When interstitial H in AlSb (F-43m) (charge -1) is calculated with PBEsol, the H–Al distance to the 2 nearest Al neighbors is 1.86 Å, the H–Al stretching force constant for the 2 nearest Al neighbors is 1.7 eV/Å², the hydrogen–aluminum separation for the 3rd to 4th closest neighbouring aluminum atoms is 2.98 Å, the H–Al bond-stretching force constant k (3rd–4th closest Al atoms) is -0.2 eV/Å², the d(H–Sb) to the closest Sb atom is 2.99 Å and the H–Sb stretching force constant for the nearest Sb atom is 1.1 eV/Å².
When an interstitial H atom (H_i) in wurtzite aluminium nitride (net charge -1 e) is calculated with PBEsol, the H–Al distance to the 3 nearest Al neighbors is 1.77 Å, the H–Al stretching force constant for the 3 nearest Al neighbors is 2.3 eV/Å², the H–N distance to the 3 nearest N neighbors is 2.26 Å, the H–N stretching force constant for the 3 nearest N neighbors is 2.7 eV/Å², the d(H–N) for the 4th–6th nearest N atoms is 2.28 Å and the H–N stretching force constant for the 4th to 6th nearest N atoms is 3.2 eV/Å².